Computed values

Within r²SCAN+rVV10, SnSbSe (space group P3m1) is found to have a compression modulus of 36 GPa.
BeAl4B7 (space group P-6m2) (spin-orbit: if heavy) was studied in isotropic Eliashberg theory in r²SCAN, where its isotropic Eliashberg Tc (r2SCAN, SOC-corrected where applicable) equals 0.4 K.
Within a learned potential, harmonic, on a structure that the potential relaxed and DFT didn't, Sc3Pt8In19 intermetallic (space group P6_3/mmc) (element: Sc) is found to have a MLIP-predicted lowest ω_opt(Γ) (< 0 if imaginary) of 30 cm⁻¹, a highest Γ-point phonon frequency without LO-TO splitting (machine-learning potential) of 214 cm⁻¹, a lowest phonon frequency at cell-doubling wavevectors from a machine-learning potential (negative if imaginary) of 17 cm⁻¹, a wavenumber of the largest imaginary mode from a machine-learned force field (written as negative, 0 if absent) of 0 cm⁻¹, a maximum phonon frequency (machine-learning potential) of 214 cm⁻¹ and an average phonon frequency from a machine-learning interatomic potential of 117 cm⁻¹.
Na2Zn4W4SiO16F6 (space group C2/m) was studied in r²SCANh, where its atomic volume equals 11 A^3/atom.
Within r²SCAN+rVV10, the (100) face of lithium telluride (LiTe3) (space group Im-3m) is found to have a γ_surf of 0.3 J m⁻².
Within r2SCAN, Ga2TeSeCl2 (space group P21) is found to have a net magnetic moment μ of 0.0 μB per atom.
Within r²SCAN+U, V2Mo2O11 (space group C2) is found to have a mass density of 3.59 g/cc.
ZnTeO4 (space group P2/c) was studied in r2SCAN, where its mass density equals 6.38 g/cc, its energy relative to competing phases equals -19 meV/atom and its energy of cohesion equals 3.77 eV/atom.
Within r2SCAN, rhombohedral perovskite BiAlO3 is found to have a ΔHf of -2.3 eV/atom.
Within r²SCAN+rVV10, ZrTi2Nb4In (space group P4mm) is found to have a shear modulus G of 31 GPa and a modulus of elasticity of 86 GPa.
Within r²SCAN+rVV10, MoBSe3 (space group P-3m1) is found to have a compression modulus of 50 GPa.
cristobalite-type BAsO4 (space group I-4) (temperature: 300, grain: 20) was studied in Boltzmann equation in r²SCAN, where its average κL at room temperature (BTE, r2SCAN) equals 42.27 W/m·K, its worst-direction phonon thermal conductivity kph at room temperature (Boltzmann transport, r2SCAN) equals 37.00 W/m·K, its ratio of maximum to minimum directional lattice thermal conductivity at room temperature from the Boltzmann transport equation with the r2SCAN functional equals 1.21, its ⟨Γ/ω⟩ (phonon BTE, r2SCAN, 300 K) equals 0.70 %, its relative coherence contribution to the lattice thermal conductivity at room temperature (BTE, r2SCAN) equals 0.00 % and its isotropically averaged lattice contribution to the thermal conductivity for a crystallite size of 20 nm at room temperature (DFT, r2SCAN) equals 9.8 W/m·K.
NaTiPdAgBi2 (space group I212121) was studied in r2SCAN, where its ΔHf equals -0.2 eV/atom.
Sr2AgCu2V3O12 (space group C2/c) was studied in r²SCAN+U, where its mass density equals 4.90 g/cc and its energy relative to competing phases equals 31 meV/atom.
Within r2SCAN, magnesium nickel germanide (Mg2Ni3Ge) (space group R-3m) (spin-orbit: if heavy) is found to have a line resistivity at 8 nm linewidth and 300 K (square cross-section, r2SCAN with any spin-orbit coupling correction) of 15.3 μΩ·cm.
Within anisotropic Eliashberg theory in r²SCAN, zirconium tantalum nitride (Zr6TaN7) (space group R-3) is found to have a r2SCAN superconducting critical temperature from the anisotropic Eliashberg equations of 18.0 K.
barium oxide (BaO) (space group P6_3/mmc) was studied in r2SCAN, where its εs equals 20. As measured, BaO (Fm-3m) has a static permittivity of 34 (298 K).
Within HSE06, aluminum rhodium oxide (Al4Rh2O9) (space group P6_3/mmc) is found to have a calculated lowest direct bandgap of 4.03 eV, a calculated band gap including spin-orbit coupling of 4.01 eV, a mass density of 5.32 g/cc and an energy relative to competing phases of 64 meV/atom.
Ba2Mg3F10 (space group C2/m) was studied in r2SCAN, where its ΔHf equals -4.0 eV/atom.
The (100) surface of (NO)(B2F7) (space group P21) was studied in r²SCAN+rVV10, where its γ_surf equals 0.2 J m⁻².
Within r2SCAN, the (01-12) surface of Ba3Tb4O9 (space group R32) is found to have a γ_surf of 0.9 J m⁻².
The (001) face of palladium cadmium antimonide (Pd5Cd5Sb) (space group I4mm) was studied in r²SCAN+rVV10, where its γ_surf equals 0.5 J m⁻².
GaAl3As4 (space group I-42m) was studied in HSE06, where its ΔHf equals -0.6 eV/atom.
Mo5Si3Te3Se7S6 (space group Pm) (gap: HSE06, wavelength: 589, thickness: 500) was studied in an independent-particle absorption spectrum (r²SCAN+rVV10, shifted to HSE06's gap), where its calculated absorption onset offset E_onset − Eg equals 0.01 eV, its real refractive index (589 nm) equals 3.49 and its birefringence Δn at 589 nm equals 1.153.